Experiment gives PbCu6O8 (Fm-3m) a density of 6.1 g/cm³ (murdochite, calculated from unit cell, X-ray). With DFT (r2SCAN), we obtain for murdochite (PbCu6O8) a D_calc of 6.04 g cm⁻³ and a cohesive energy of 4.06 eV atom⁻¹.
With hybrid DFT (HSE06), we obtain for trigonal Ba9Dy4Ga2O18 in P-3c1, no. 165 a D_calc of 7.01 g cm⁻³ and an energy above the lowest-energy combination of other phases of 45 meV per atom.
Calculations on monoclinic Cs2TlSrBr5 in P21, no. 4 with DFT (r2SCAN) yield a D_calc of 4.55 g cm⁻³, an energy above the lowest-energy combination of other phases of 11 meV per atom and a cohesive energy of 3.26 eV atom⁻¹.
With r2SCAN+D4, we obtain for triclinic (SBr2)(POBr3) in P1, no. 1 a D_calc of 3.22 g cm⁻³ and an energy above the lowest-energy combination of other phases of 52 meV per atom.
Calculations on orthorhombic V3SiB5 in Cmcm, no. 63 with DFT-PBE yield a D_calc of 5.05 g cm⁻³, an energy above the lowest-energy combination of other phases of 14 meV per atom, a cohesive energy of 6.46 eV atom⁻¹ and a total DOS at the Fermi energy of 0.39 per eV per atom.
Calculations on tetragonal SrPbF4 in P4/mmm, no. 123 with DFT (r2SCAN) yield a D_calc of 6.13 g cm⁻³, an energy above the lowest-energy combination of other phases of 0 meV per atom and a cohesive energy of 4.75 eV atom⁻¹.
With DFT-PBE, we obtain for beta-silylpotassium a D_calc of 1.40 g cm⁻³, an energy above the lowest-energy combination of other phases of -56 meV per atom and a cohesive energy of 2.58 eV atom⁻¹.
With DFT (r2SCAN), we obtain for monoclinic Mn5B16 in P2/m, no. 10 a D_calc of 4.81 g cm⁻³, an energy above the lowest-energy combination of other phases of 32 meV per atom, a cohesive energy of 5.72 eV atom⁻¹ and a total DOS at the Fermi energy of 0.13 per eV per atom.
Calculations on Na2MnBr4 in Cmmm with r2SCAN+U+rVV10 yield a D_calc of 3.60 g cm⁻³ and an energy above the lowest-energy combination of other phases of 10 meV per atom.
With r2SCAN+U, we obtain for 2H-BaNiO3 in P63/mmc a D_calc of 6.13 g cm⁻³.
Calculations on orthorhombic calcium zirconium selenide (CaZrSe3) in Pnma, no. 62 with DFT (r2SCAN) yield a D_calc of 4.83 g cm⁻³ and a cohesive energy of 4.88 eV atom⁻¹.
With DFT-PBE, we obtain for hexagonal YFe3Ir2 in P6/mmm, no. 191 a D_calc of 11.18 g cm⁻³, an energy above the lowest-energy combination of other phases of 178 meV per atom, a cohesive energy of 5.82 eV atom⁻¹ and a total DOS at the Fermi energy of 1.06 per eV per atom.
When PdBe5 (phase not stated) is measured, the density is 4.67 g/cm³ (X-ray density). Calculations on cubic PdBe5 in F-43m, no. 216 with DFT (r2SCAN) yield a D_calc of 4.72 g cm⁻³, a cohesive energy of 4.17 eV atom⁻¹ and a total DOS at the Fermi energy of 0.15 per eV per atom.
With DFT-PBE, we obtain for tetragonal EuNi2Ru2B4 in P-4, no. 81 a D_calc of 8.09 g cm⁻³, an energy above the lowest-energy combination of other phases of 2 meV per atom, a cohesive energy of 5.95 eV atom⁻¹ and a total DOS at the Fermi energy of 0.62 per eV per atom.
Calculations on hexagonal RbScBr3 in P63/mmc, no. 194 with r2SCAN+rVV10 yield a D_calc of 4.03 g cm⁻³ and a cohesive energy of 3.78 eV atom⁻¹.
Calculations on tetragonal Ti4IrPtB2 in I4/mcm, no. 140 with DFT (r2SCAN) yield a D_calc of 9.48 g cm⁻³, a cohesive energy of 6.32 eV atom⁻¹ and a total DOS at the Fermi energy of 0.429 per eV per atom.
With DFT (r2SCAN), we obtain for rhombohedral Fe2RhSi in R-3m, no. 166 a D_calc of 8.40 g cm⁻³, an energy above the lowest-energy combination of other phases of 64 meV per atom, a cohesive energy of 5.26 eV atom⁻¹ and a total DOS at the Fermi energy of 0.53 per eV per atom.
Experimentally, ErAgTe2 (P3m1) has a density of 7.8 g/cm³ (trigonal, CuScS2 type, single crystal, X-ray). With DFT (r2SCAN), we obtain for trigonal ErAgTe2 in P3m1, no. 156 a D_calc of 7.01 g cm⁻³ and an energy above the lowest-energy combination of other phases of 21 meV per atom.
With DFT (r2SCAN), we obtain for rhombohedral Ba3CoFe2O9 in R-3m, no. 166 a D_calc of 6.30 g cm⁻³, a cohesive energy of 5.23 eV atom⁻¹ and a total DOS at the Fermi energy of 0.21 per eV per atom.
Calculations on orthorhombic Ba2Mn2As3F in Imm2, no. 44 with DFT (r2SCAN) yield a D_calc of 5.47 g cm⁻³, an energy above the lowest-energy combination of other phases of -3 meV per atom, a cohesive energy of 4.10 eV atom⁻¹ and a total DOS at the Fermi energy of 0.03 per eV per atom.
With DFT (r2SCAN), we obtain for orthorhombic LuNi2RhB2 in Imma, no. 74 a D_calc of 10.32 g cm⁻³, an energy above the lowest-energy combination of other phases of -25 meV per atom, a cohesive energy of 5.90 eV atom⁻¹ and a total DOS at the Fermi energy of 0.31 per eV per atom.
With DFT (r2SCAN), we obtain for rhombohedral Ca2Pt3Ga in R-3m, no. 166 a D_calc of 11.00 g cm⁻³, an energy above the lowest-energy combination of other phases of -19 meV per atom, a cohesive energy of 5.06 eV atom⁻¹ and a total DOS at the Fermi energy of 0.38 per eV per atom.
With DFT (r2SCAN), we obtain for triclinic Tl2Cr9MoS16 in P-1, no. 2 a D_calc of 4.67 g cm⁻³, an energy above the lowest-energy combination of other phases of 24 meV per atom and a cohesive energy of 4.14 eV atom⁻¹.
Calculations on tetragonal BiCu2BS4 in I-42m, no. 121 with DFT (r2SCAN) yield a D_calc of 5.45 g cm⁻³, an energy above the lowest-energy combination of other phases of 61 meV per atom and a cohesive energy of 3.85 eV atom⁻¹.
Calculations on tetragonal Mn2PCl in P4mm, no. 99 with r2SCAN+rVV10 yield a D_calc of 3.63 g cm⁻³, an energy above the lowest-energy combination of other phases of 369 meV per atom and a cohesive energy of 3.57 eV atom⁻¹.
Calculations on orthorhombic dichromium pentoxide (Cr2O5) in Pmmn, no. 59 with r2SCAN+U yield a D_calc of 3.30 g cm⁻³ and an energy above the lowest-energy combination of other phases of 78 meV per atom.
Calculations on hexagonal BaHgO2 in P63/mmc, no. 194 with DFT (r2SCAN) yield a D_calc of 6.65 g cm⁻³, an energy above the lowest-energy combination of other phases of 37 meV per atom and a cohesive energy of 3.77 eV atom⁻¹.
As measured, TlH2PO4 (monoclinic, P21/c) has a density of 4.726 g/cm³. Calculations on triclinic thallium(I) dihydrogen phosphate (TlH2PO4) in P1, no. 1 with optB86b-vdW yield a D_calc of 4.63 g cm⁻³ and an energy above the lowest-energy combination of other phases of 31 meV per atom.
Calculations on orthorhombic K2CuP in Cmcm, no. 63 with DFT (r2SCAN) yield a D_calc of 2.76 g cm⁻³, an energy above the lowest-energy combination of other phases of -28 meV per atom and a cohesive energy of 2.68 eV atom⁻¹.
With r2SCAN+rVV10, we obtain for rhombohedral LiBiTe2 in R-3m, no. 166 a D_calc of 6.68 g cm⁻³, an energy above the lowest-energy combination of other phases of 6 meV per atom and a cohesive energy of 2.90 eV atom⁻¹.
With DFT (r2SCAN), we obtain for Mg2MnPBr3 in P3m1 a D_calc of 3.63 g cm⁻³, an energy above the lowest-energy combination of other phases of 10 meV per atom and a cohesive energy of 3.33 eV atom⁻¹.
With r2SCAN+U, we obtain for orthorhombic Ni2MnO4 in Imma, no. 74 a D_calc of 5.53 g cm⁻³ and an energy above the lowest-energy combination of other phases of 58 meV per atom.